Simulation summary

gas-phase dissociative electron attachment e⁻ + InMe2(NC4H8) → InMe(NC4H8)⁻ + CH3, ligand: pyrrolidino; ωB97M-V//ωB97X-D3(BJ) (remark: not checked against measurements); thermochemical threshold energy at 0 K 1.13 eV
N occupying the oxygen site in amorphous 2:1:3 In-Ga-Zn oxide, at an O site originally bonded to In at 2.19 Å, In at 2.22 Å, In at 2.23 Å, In at 2.25 Å; HISS (remark: a learned potential made the glass; not checked against measurements, and a related check on crystals missed; a single hole may be bound too weakly; one site in one model; includes a lasting rearrangement of the glass); effective correlation energy U 0.20 eV
the gas-phase reaction ReCp(CO)2(thf) → ReCp(CO)(thf) + CO, thf: tetrahydrofuran; ωB97M(2)//PBE0-D3(BJ) (remark: not checked against measurements); bond dissociation enthalpy at 298 K 249.9 kJ/mol
pseudomorphic vanadium on a bare TiN (100) surface, 1 monolayer; r2SCAN+rVV10; work function 3.49 eV; shortest distance from the first layer to substrate N 1.99 Å; Bader charge per atom of the first layer 0.29 e; magnitude of the top layer's Hirshfeld spin moment per atom 2.26 μB; top layer's d-band centre relative to the Fermi level 0.70 eV
TiN(001)/m-HfO2(010)/TiN(001) stack, added C atom (bonded to 1 Ti at 2.03 Å and 3 Hf at 2.06 to 2.44 Å; 2.2 Å into the monoclinic HfO2(010) from the electrode's outer plane) at C on O's site (2.2 Å into the monoclinic HfO2(010) from the electrode's outer plane) in a stack; DFT-r2SCAN (remark: one small model of the interface; the stack has a lower, rebuilt form; includes a wider rearrangement of the stack); Bader charge of C (ground state) -1.81 e; gain of electrons on the atom with a core hole (in the bands within about 1 eV of the Fermi level) -0.01
amorphous In-Ga-O with In:Ga = 1:1, Ga atom (bonded to 5 O; 2.72 Å from the defect) at an O vacancy holding two H (charge +2; as one H on metal and a hydroxyl; the missing O was bonded to 1 In and 2 Ga; nearest metals Ga at 1.6 Å, In at 2.1 Å, Ga at 2.7 Å, Ga at 3.0 Å and In at 3.2 Å); HSE06 on r2SCAN geometries (remark: such values missed their lab check; a learned potential made the glass); quadrupole coupling C_Q of ⁷¹Ga -7.9 MHz
reactant complex of the gas-phase abstraction WH2Cp2 + NH2 → WHCp2 + NH3, doublet; ωB97X-D3(BJ); entropy at 298 K and 1 bar relative to the separated reactants -108.7 J/(mol K); total Hirshfeld charge on the first reactant's atoms 0.03 e; net spin population on the first reactant's atoms 0.01
α-quartz SiO2 in P3221, As on Si's site next to interstitial H, charge 0, C1 symmetry, local vibrational mode: the 4th highest of 4, in a phonon gap; DFT-r2SCAN (remark: its lab check passed, but had no case like this; may lie within the host's longitudinal optical band); harmonic wavenumber 910 cm-1
amorphous Al2O3 with 7.2 OH per nm², reaction O-H* + HfCl4 → O-HfCl3* + HCl at a full inhibitor layer of bis(dimethylamino)dimethylsilane (bound by SiMe2(NMe2)2 + H* → SiC4H12N* + C2H7N; 1.8 per nm²), 1.11 nm² cell, gas at 10 Pa; transition-state theory on r2SCAN+rVV10 (remark: not checked against measurements; a lower path may exist; from a constrained structure, not a true saddle; one patch of a glass that a learned potential made; the separated products may be too high; the slab has a lower form; the top may be a constrained point on the way into the layer; with estimated vibrations); log10 of the net rate per site in s⁻¹, ignoring competing reactions (150 °C) 0.0; log10 of the net rate per site in s⁻¹, ignoring competing reactions (250 °C) 1.3; log10 of the net rate per site in s⁻¹, ignoring competing reactions (350 °C) 1.0
pristine Cu(111), reaction [C4H9S]* + CoCp2 → C5H5* + [C4H9S]Co(C5H5) (CoCp2 = bis(cyclopentadienyl)cobalt) at a full inhibitor layer of butanethiol (bound by BuSH → C4H9S* + ½ H2; 6.1 per nm²), less one molecule per cell,, 1.48 nm² cell, gas at 10 Pa; transition-state theory on r2SCAN+rVV10 (remark: not checked against measurements; a lower path may exist; an inhibitor lifts off the surface, over an unknown barrier; an unconfirmed saddle; with estimated vibrations); log10 of the prefactor of the reaction from the adsorbed state in s⁻¹ (250 °C) 11.2; log10 of the rate constant of the reaction from the adsorbed state in s⁻¹ (250 °C) -11.6
an extra Rh atom in amorphous TaB2, relaxed from the largest voids, mean over sites; DFT-r2SCAN (remark: not checked against measurements; a learned potential made the glass); solution energy (against bulk Rh) -0.06 eV
nitrogen–hafnium neutral-atom pair in isolation, lowest electronic state found, relative to the separate atoms; scalar-relativistic CCSD(T) (remark: not checked against measurements; lacks spin-orbit coupling, which matters here; less sure, as one determinant describes the pair poorly); interaction energy (0.8 Å apart) 130.8 eV